At the rVV10 level, a two-dimensional (2D) nanosheet of Hf2SnS6 (P-31m) (1 layer) shows an ionisation energy of 6.75 eV.